tetragonal Ti2CrIn (space group P4/mmm) | r2SCAN meta-GGA | Drude plasma frequency: 2.93 eV | rms Fermi velocity ⟨v_F²⟩^(1/2): 4.06 ×10⁵ m/s | interconnect figure of merit ρλ: 23.7 ×10⁻¹⁶ Ω m² | minimum plasma frequency: 1.40 eV | max. plasma freq.: 3.45 eV | ρ × λ (best axis): 17.1 ×10⁻¹⁶ Ω m²
trigonal VMnAlC (space group P-3m1) | r2SCAN meta-GGA | Mn quadrupolar coupling constant C_Q (absolute value): 0.908 MHz | position of the highest-frequency peak in the manganese NQR spectrum: 0.272 MHz | Al-site V_zz: -2.99 ×10²¹ V/m² | asymmetry parameter of the electric field gradient at Al: 0.00 | Al quadrupolar coupling constant C_Q (absolute value): 10.6 MHz | position of the highest-frequency peak in the aluminum NQR spectrum: 3.18 MHz